Calculated properties

| Compound | Symmetry | System | Theory | Result | expt. |
|---|---|---|---|---|---|
| pyrochlore Ti2Gd2O7 | - | - | DFT-HSE06 | calculated minimum direct band gap 4.49 eV | band gap 3.5 eV (cubic pyrochlore) |
| Mo3Pd2 | I4/mmm | (001) surface, slab: large | DFT-r2SCAN | F adsorption energy (r2SCAN) -0.74 eV | - |
| M'-TaYO4 | P2/c | - | DFT-r2SCAN | weighted surface energy of the Wulff shape 1.05 J/m2; Wulff area fraction of the main facet family 41 %; flatness of the Wulff construction 1.24; Wulff shape elongation 1.4; Wadell sphericity of the Wulff polyhedron 0.88; formation energy of a 5 nm nanoparticle -3.453 eV atom⁻¹ | - |
| triclinic In14HgGe6S28 | P-1 | (011) facet | DFT-r2SCAN | surface formation energy 0.20 J/m2 | - |